DFT results

Within RPBE, the Σ51 (117)[1-10] symmetric tilt grain boundary in CsCl-type RuAl (remark: not checked against measurements) is found to have a work of separation of 3.32 J/m². Within GGA-PBEsol, wurtzite GaN containing 33.3 at.% scandium relative to total cations ((0001)-oriented film at -1% epitaxial strain, biaxial, one Ga32Sc16N48 special quasirandom structure, uniform switching through the hexagonal layered (h-BN-type) phase) is found to have a spontaneous polarization (half the charge switched along c) of 121.9 μC/cm². wurtzite GaN containing 33.3 at.% gadolinium relative to total cations ((0001) film, equibiaxial strain -2%, one SQS realization (Ga32Gd16N48), single polarization domain) was studied in r²SCAN (remark: the same calculation in r2SCAN+rVV10 missed its lab check), where its piezoelectric constant d33,f of a clamped film (along its normal) equals 3.78 pm/V. An O atom (bonded to 1 In, 1 Ga and 2 Zn; 3.83 Å from the defect) at an O vacancy (charge +2; the missing O was bonded to 1 In and 2 Zn; nearest metals Zn at 1.9 Å, Zn at 2.3 Å, In at 2.4 Å, Zn at 3.3 Å and In at 3.3 Å) in InGaZnO4 (amorphous, quench rate = 270 K/ps) was studied in HSE06 on r2SCAN geometries (remark: such values missed their lab check; a learned potential made the glass; the sign means little, as η is near 1), where its quadrupole coupling C_Q of ¹⁷O equals 2.42 MHz.